A15 wolfram, +0.5% uniaxial deformation along [110]
functional: r2SCAN
calculated E_gap: 0.00 eV
experimental value: unstrained W (β, Pm-3n): band gap = 0 eV (a metal, no gap)

In2GaAlN4 [P3m1]
functional: TM
calculated E_gap: 0.34 eV

rhombohedral Pb₃ZnSe₂Te₂ [R3̄m]
functional: PBEsol
calculated E_gap: 0.00 eV

orthorhombic Mo₅RuAgAl [Pmm2]
functional: HSE06
calculated E_gap: 0.00 eV